crystal & symmetry & case & theory & remark & result \\
\hline
Cu & Fm-3m & solute Pb on the (111) surface, unreconstructed, with the B step (close-packed, with a triangular microfacet), on the vicinal (332) surface with terraces 11.7 Å wide, one Pb per 7.6 Å of step & r2SCAN+rVV10 on rescaled PBEsol geometries & this method missed its lab check; sensitive to the k-mesh & step binding energy (most stable step site vs. most stable terrace site, positive if the step is favored) 0.38 eV; change in step formation energy per unit length when Pb moves from a terrace site to a step site -50 meV/Å; base-10 logarithm of the occupation of the most favourable step site relative to the most favourable terrace site (dilute Boltzmann approximation, 25 °C) 6.4; base-10 logarithm of the occupation of the most favourable step site relative to the most favourable terrace site (dilute Boltzmann approximation, 200 °C) 4.0; base-10 logarithm of the occupation of the most favourable step site relative to the most favourable terrace site (dilute Boltzmann approximation, 400 °C) 2.8 \\
decomposition of N$_2$H$_4$* to NH$_2$NH* + H* on the (321) surface of molybdenum precovered with ethylbenzene at 1.2 molecules per square nanometer & - & 1.67 nm² cell, PhEt: ethylbenzene & harmonic transition-state theory on r2SCAN+rVV10//rev-vdW-DF2 & the same calculation in rev-vdW-DF2 missed its lab check on clean surfaces' barriers; any barrier to entering the layer is left out & log10 of the unblocked reaction probability per gas-surface encounter at 300 °C (no blocking by the layer) 0.0 \\
a-Ga-Zn-O (cation ratio Ga:Zn = 2:1) & - & O atom (bonded to 2 Ga and 2 Zn at 1.91 to 2.10 Å), defect-free, quenched sample 7 & r2SCAN with semicore states & such values missed their lab check; a learned potential made the glass & C_Q(¹⁷O) 3.18 MHz \\
Pt & Fm-3m & free-standing 1.13 nm thick (111) film, 5 atomic layers, with 7.5 Cl atoms/nm² adsorbed in an ordered layer on the top face, 300 K, current along [1-21] & GGA-PBEsol & not checked against measurements; the adsorbed atoms are so close that they probably repel and overlap & width-normalised ballistic conductance for a chemical potential shift of -0.2 eV 22.8 G₀/nm; width-normalised ballistic conductance for a chemical potential shift of -0.1 eV 23.4 G₀/nm; width-normalised ballistic conductance for a chemical potential shift of +0.1 eV 19.4 G₀/nm; width-normalised ballistic conductance for a chemical potential shift of +0.2 eV 17.5 G₀/nm \\
aqueous Si(OH)$_3$-OSi(NH$_2$)$_3$ + HF reaction (Si–O cleavage, silicon oxynitride cluster model) & - & 3 further explicit waters, etchant at 1 mol/L, associative path & ωB97M-V/C-PCM//B3LYP-D4 & this method missed its lab check; the change with temperature is unreliable & log10 of the per-bond transition state theory rate in s⁻¹ at 80 °C in 1 M etchant 6.5 \\
amorphous SiO2 with 4.1 OH per nm² & - & band of the umbrella of CH3 bonded to Si (2 modes per cell) at the reacting site after the step O-H* + SiMe3(OMe) → O-SiMe2(OMe)* + CH4, 1.5 nm² cell & r2SCAN+rVV10 & not checked against measurements; one small patch, and a learned potential made the glass; the product may have lower forms & out-of-plane IR intensity per cell 28 km/mol \\
tetragonal ordered AlSb$_{0.5}$As$_{0.5}$ & P-4m2, no. 115 & Zn interstitial (Zn$_\text{i}$), an ordered alloy & r2SCAN+rVV10 with HSE06 band edges & a lower state may be missing & zero-phonon line for hole capture in charge state 0 0.87 eV; Franck-Condon shift d$_{FC}$ for capture of a hole by a center of charge 0 0.07 eV; full width at half maximum of the emission band at 300 K for hole capture at charge 0 0.14 eV \\
amorphous In-Zn oxide (In:Zn = 5:1) & - & In atom (bonded to 5 O; 3.79 Å from the defect) at an O vacancy holding one H (charge +1; as H on metal; the missing O was bonded to 3 In; nearest metals In at 2.0 Å, In at 2.3 Å, In at 2.3 Å, Zn at 3.0 Å and In at 3.4 Å) & r²SCAN & not checked against measurements; a learned potential made the glass; without the cell's charged background, about 0.2 eV higher per unit of positive charge; with the core hole its sign may differ & In 1s XPS binding energy shift (initial-state approximation) referenced to the mean of all In sites in the defect-free film 0.50 eV; initial-state contribution to the In 1s binding energy shift, referenced to the same atom with no defect present 0.13 eV \\
pristine (0001) facet of Re & - & ordered monolayer of the amine C4H11N (R-NH2 → RNH2*, R = butyl) & r2SCAN+rVV10 on rev-vdW-DF2 geometries & this kind of calculation missed its lab check & energetically most favorable coverage on a per-molecule basis (out of 3.81, 4.36 and 5.08) 3.81 molecules/nm² \\
protonolysis reaction W(NH$_2$)F$_5$(g) + NH$_3$(g) → W(NH$_2$)$_2$F$_4$(g) + HF(g) & - & - & r2SCAN-D4//ωB97X-D3(BJ) & the same calculation in ωB97M-V missed its lab check on transition metals' reaction enthalpies & enthalpy change of the reaction at 298 K 50.0 kJ mol⁻¹ \\
O-vacancy defect near the interface between HfO$_2$ and GaN(0001) & - & 1.5 Å into the amorphous HfO2 from interface 2, the N face, (000-1), of GaN against HfO2, at a site bonded to 3 Hf & HSE & one site in one model; one charge is only metastable; the glass itself may hold the carrier; the defect moves or rebonds away from this site; this method missed its lab check & Fermi level position above the GaN VBM where the stable charge state changes between 0 and -1 3.89 eV; (0/-1) charge transition level below the CBM of GaN -0.68 eV; (0/-1) charge transition level above the VBM of amorphous HfO$_2$ 4.65 eV; CTL (0/-1) depth below the a-HfO$_2$ CBM 0.90 eV \\
alpha-Al$_2$O$_3$ & - & Ni interstitial (Ni$_\text{i}$), net spin 2 μB at charge +2 and 1 μB at charge +1 & HSE & - & generalized coordinate change ΔQ, charge states +2/+1 1.43 amu^½ Å; ΔR$_{max}$ between charge states +2 and +1 0.16 Å \\
monoclinic Ga$_2$O$_3$ & - & C atom occupying an O lattice site next to a Si atom occupying a Ga lattice site (CO–SiGa), charge 0, at a 3-fold site of O and a 4-fold site of Ga, C1 symmetry, local vibrational mode: the 3rd highest of 4 & r²SCAN & its lab check passed, but had no case like this; may lie within the host's longitudinal optical band & ω$_{harm}$ 839 cm-1 \\
amorphous In-Ga-Zn oxide (In:Ga:Zn = 2:1:3) & - & O atom (neighbours Ga at 1.85 Å (which has 4 O), Zn at 2.06 Å (3 O), In at 2.12 Å (5 O), Zn at 2.16 Å (4 O); 2.47 Å from the defect) at an O vacancy (charge 0; the missing O was bonded to 1 Ga and 2 Zn; nearest metals Ga at 1.4 Å, Zn at 1.5 Å, Zn at 2.1 Å, Zn at 3.1 Å and In at 3.5 Å) & LAK ΔSCF on r2SCAN geometries & not checked against measurements; a learned potential made the glass & XPS chemical shift ΔE$_b$ of the O 1s level relative to its mean in the defect-free film 0.16 eV \\
NH$_3$(ads) → NH$_2$(ads) + H(ads) on Ir(211) at a CH$_2$CHCH$_2$ precoverage of 1.8 nm⁻² & - & 1.09 nm² cell & harmonic transition-state theory on optB88-vdW//rev-vdW-DF2 & the same calculation in rev-vdW-DF2 missed its lab check on clean surfaces' barriers; any barrier to entering the layer is left out & log10 of the unblocked reaction probability per gas-surface encounter at 300 °C (no blocking by the layer) -0.4 \\
In-Ga-Zn oxide (amorphous, 2:3:1 metal atomic ratio) & - & In atom (bonded to 6 O; to 5 O without the defect; 2.99 Å from the defect) at interstitial H (charge +1; as a hydroxyl; nearest metals Zn at 2.3 Å, Zn at 2.4 Å, Ga at 2.4 Å, Ga at 2.5 Å and In at 3.0 Å) & LAK on r2SCAN geometries & such values missed their lab check, which had only other elements; a learned potential made the glass; the sign means little, as η is near 1 & ¹¹⁵In nuclear quadrupole coupling constant (C_Q) 130 MHz \\